[DFT-PBEsol] CaSnSe2 in R-3m: density = 4.989 g/cm³, mean distance to the nearest neighbour = 2.962 Å, lattice constant a = 4.189 Å, lattice constant c = 20.82 Å, mean distance from the Ca site to its 6 nearest neighbours = 2.947 Å
[DFT-r2SCAN] LaZr2Ir2 in I4/mmm, at 3 gigapascals: change in volume = -2.149 %